Computed values

formula  space group  system  experiment  theory  result
LiNi3Si2O8  R-3m  -  -  r2SCAN+U  density ρ 4.81 g/cm³; energy above the convex hull of competing phases 44 meV per atom; density of states at the Fermi energy 0.41 per eV per atom
MgGeAsP  I212121  -  -  HSE06 hybrid DFT  computed smallest direct band-gap energy Eg,dir 1.96 eV
Ta5Ni2OsSe2  P4mm  -  -  r2SCAN+rVV10  computed band gap 0.00 eV
AuO(IO3)  Cc  -  -  DFT (PBE)  density ρ 5.18 g/cm³; energy above the convex hull of competing phases 74 meV per atom; cohesive energy 2.92 eV per atom
Ba3Si4B4O17  P-1  -  -  r2SCAN meta-GGA  heat of formation -2.99 eV per atom
CaPd2Br6  P-31c  -  -  r2SCAN meta-GGA  heat of formation -0.94 eV per atom
V3Ni20B6  Fm-3m  -  -  r2SCAN meta-GGA  cell volume per atom 9.6 Å³/atom
CsSrVO4  P21/m  -  -  DFT (PBE)  cell volume per atom 21.7 Å³/atom
PbF2  P-62m  -  -  G0W0@r2SCAN (with r2SCAN's spin-orbit coupling added)  computed direct bandgap Eg,dir (G0W0 with SOC) 5.23 eV; computed ΔEg (direct minus fundamental, SOC-corrected G0W0) 0.06 eV
Lu2O3  Pnma  NM calculation  Lu2O3 (Ia-3): density 9.42 g/cm³ (theoretical density)  DFT (PBE)  density ρ 9.80 g/cm³; cohesive energy 6.95 eV per atom
CuIn2PN4  I-4  -  -  r2SCAN meta-GGA  density ρ 6.41 g/cm³; cohesive energy 4.07 eV per atom; density of states at the Fermi energy 0.022 per eV per atom
Y6PtSb2  P-62m  -  -  r2SCAN meta-GGA  density ρ 6.50 g/cm³; cohesive energy 4.93 eV per atom; density of states at the Fermi energy 0.575 per eV per atom